rhombohedral ordered In0.5Ga0.5S in R3m, sheet, 2 layers
functional: PBE+D3(BJ)
remark: doubtful
electron affinity χ: 4.84 eV

monoclinic RbK5Cl6 (010) surface in C2/m, 13.4 Å film
functional: GGA-PBE
electron affinity χ: 1.46 eV

trigonal In2AlSb3 (11-20) surface in P3m1, 9.1 Å film
functional: DFT-LDA
electron affinity χ: 3.97 eV

triclinic BeAgGaS3 (100) surface in P-1, 14.6 Å film
functional: GGA-PBE
electron affinity χ: 5.30 eV

MgCaO2 in R-3m, (10-10) surface, 3.7 Å film
functional: GGA-PBEsol
electron affinity χ: 1.91 eV

tetragonal Sc2AlN3 (110) surface in I4/mmm, 11.0 Å film
functional: r²SCANh
electron affinity χ: 2.34 eV

ordered In0.25Ga0.75Se, sheet
functional: PBEsol+D3
remark: doubtful
electron affinity χ: 3.89 eV

rhombohedral ordered Ga0.2Al0.8P0.6As0.4 (11-20) surface in R3m, 7.9 Å film
functional: GGA-PBEsol
electron affinity χ: 4.38 eV

cubic calcium chloride (110) surface in Fm-3m, 9.4 Å film
functional: rev-vdW-DF2
electron affinity χ: 2.08 eV

cubic cadmium sulphide (110) surface in F-43m, 10.3 Å film
functional: HSE
electron affinity χ: 3.95 eV
experiment: CdS (P63mc): electron affinity 4.5 eV (n-type)

orthorhombic Li2HOI (001) surface in Pnma, 6.5 Å film
functional: GGA-PBEsol
electron affinity χ: 2.01 eV

ilmenite-type magnesium metastannate (0001) surface in R-3, 14.3 Å film
functional: BLYP+D3(BJ)
electron affinity χ: 3.05 eV

rhombohedral WSSe in R3m, sheet, 2 layers
functional: PBE+rVV10L
remark: doubtful
electron affinity χ: 3.33 eV

trigonal Cd3S2Se (11-20) surface in P3m1, 4.3 Å film
functional: DFT-LDA
electron affinity χ: 4.23 eV

trigonal In2GaPAs2 (11-20) surface in P3m1, 4.2 Å film
functional: GGA-PBEsol
electron affinity χ: 3.66 eV

InGaSSe in R3m, sheet, 3 layers
functional: PBE0@PBE
remark: doubtful
electron affinity χ: 4.72 eV